Computed values

- HfTa₂Nb₂N₅ (space group Amm2, orthorhombic): LDA density of states within about 0.4 eV of the Fermi level 0.358 states/eV per atom
- ordered PdTe₀.₅Se₁.₅ (space group P2₁, monoclinic), +0.8% biaxial strain in the (010) plane: PBEsol density of states within about 0.4 eV of the Fermi level 0.562 states/eV per atom, energy relative to the unstrained cell 0.828 meV/atom, mean in-plane stress, positive in tension 0.762 GPa
- W2MoNbSe8 (space group P3m1), at 4 GPa: LDA density of states within about 0.4 eV of the Fermi level 0.211 states/eV per atom
- NbV3Se8 (space group C2/m): r2SCAN density of states within about 0.4 eV of the Fermi level 0.428 states/eV per atom, spin polarisation near the Fermi level 64.15 %, largest spin moment on one atom 1.701 μB
- W₃ReS₆Se₂ (space group P3m1, trigonal): PBE density of states within about 0.4 eV of the Fermi level 0.222 states/eV per atom
- GeSiCSn (space group P3m1, trigonal): r2SCAN density of states within about 0.4 eV of the Fermi level 0.154 states/eV per atom
- C36 NbCo2 (space group P63/mmc), +0.8% uniaxial strain along [1-100]: PBEsol density of states within about 0.4 eV of the Fermi level 1.495 states/eV per atom, energy relative to the unstrained cell 0.785 meV/atom, uniaxial stress, positive in tension 2.680 GPa
- Ta₂WMoSe₈ (space group Pmm2, orthorhombic): r2SCAN+rVV10 (remark: doubtful) density of states within about 0.4 eV of the Fermi level 0.425 states/eV per atom
- Co3Ni3Sn4S4 (space group Cm), +1.6% biaxial strain in the (001) plane: PBE density of states within about 0.4 eV of the Fermi level 0.644 states/eV per atom
- MnP-type FeAs (space group Pnma): r2SCAN (remark: doubtful: the average over energy may be far from the value at the Fermi level itself, and can even change the other way) density of states within about 0.4 eV of the Fermi level 0.243 states/eV per atom
- NiPtAg₂Cu₄ (space group P4/mmm, tetragonal), +2.4% biaxial strain in the (001) plane, other dimensions held: PBEsol density of states within about 0.4 eV of the Fermi level 0.462 states/eV per atom, energy relative to the unstrained cell 15.41 meV/atom, mean in-plane stress, positive in tension 7.331 GPa
- Co₂PtPd (space group Cmmm, orthorhombic), spins ferromagnetic: PBE density of states within about 0.4 eV of the Fermi level 1.234 states/eV per atom, spin polarisation near the Fermi level -67.82 %, largest spin moment on one atom 1.907 μB
- TiMo₂N₃ (space group P6̄m2, hexagonal): r2SCAN density of states within about 0.4 eV of the Fermi level 0.438 states/eV per atom, energy relative to the P-3m1 order 15.68 meV/atom
- WNbO₄ (space group P4̄2₁m, tetragonal): PBE density of states within about 0.4 eV of the Fermi level 0.384 states/eV per atom
- Nb₂WCrN₄ (space group Amm2, orthorhombic): LAK density of states within about 0.4 eV of the Fermi level 0.192 states/eV per atom, spin polarisation near the Fermi level 63.51 %, largest spin moment on one atom 2.396 μB
- Sc₈P₃I₃ (space group C2/m, monoclinic), -1.5% uniaxial strain along [001]: LDA density of states within about 0.4 eV of the Fermi level 0.829 states/eV per atom
- Mo6LiS8 (space group R-3): LDA (remark: doubtful) density of states within about 0.4 eV of the Fermi level 0.476 states/eV per atom
- TaMn2 (space group P63/mmc): revTPSS density of states within about 0.4 eV of the Fermi level 1.398 states/eV per atom
- Fe₃Co₄PtPd₄ (space group Pmm2, orthorhombic), -2.25% biaxial strain in the (010) plane, other dimensions held: r2SCAN density of states within about 0.4 eV of the Fermi level 0.570 states/eV per atom, spin polarisation near the Fermi level -51.07 %, largest spin moment on one atom 3.218 μB
- Zr₃WGe₃Si₅ (space group P2, monoclinic), +2.25% shear strain between [010] and [100]: LDA density of states within about 0.4 eV of the Fermi level 0.291 states/eV per atom
- Ir₆MoSi₆ (space group P6/mmm, hexagonal): r2SCAN density of states within about 0.4 eV of the Fermi level 0.322 states/eV per atom, spin polarisation near the Fermi level 35.29 %, largest spin moment on one atom 1.575 μB
- Ru₂PS₂Br (space group P2₁, monoclinic), +2.25% biaxial strain in the (001) plane, other dimensions held: PBEsol (remark: doubtful: the average over energy may be far from the value at the Fermi level itself, and can even change the other way) density of states within about 0.4 eV of the Fermi level 0.238 states/eV per atom
- Si₆CGe₅ (space group P3m1, trigonal), -3% biaxial strain in the (0001) plane: PBE density of states within about 0.4 eV of the Fermi level 0.105 states/eV per atom
- ordered WS₀.₇₅Te₁.₂₅ (space group Pm, monoclinic), +2% uniaxial strain along [010]: r2SCAN+D3(BJ) density of states within about 0.4 eV of the Fermi level 0.226 states/eV per atom, energy relative to the unstrained cell 4.335 meV/atom, uniaxial stress, positive in tension 2.804 GPa
- Ga₂NP (space group P3m1, trigonal): r2SCAN density of states within about 0.4 eV of the Fermi level 0.170 states/eV per atom
- TiNbAl4 (space group P2): optB86b-vdW density of states within about 0.4 eV of the Fermi level 0.843 states/eV per atom
- Pd₂PSb₂Cl (space group P2₁, monoclinic): PBEsol density of states within about 0.4 eV of the Fermi level 0.293 states/eV per atom
- BiNbTe₄ (space group P2₁/m, monoclinic), at 1 GPa: r2SCAN+D3(BJ) density of states within about 0.4 eV of the Fermi level 0.607 states/eV per atom
- CuInI4 (space group P-3m1): PBE+D3(BJ) (remark: doubtful) density of states within about 0.4 eV of the Fermi level 0.785 states/eV per atom
- CoNi₃Si₈ (space group C2/m, monoclinic): revPBE density of states within about 0.4 eV of the Fermi level 0.208 states/eV per atom
- As (space group Imma), at 2 GPa: r2SCAN+rVV10 density of states within about 0.4 eV of the Fermi level 0.120 states/eV per atom
- Na₂KTe₃ (space group P6̄2m, hexagonal): PBE density of states within about 0.4 eV of the Fermi level 0.422 states/eV per atom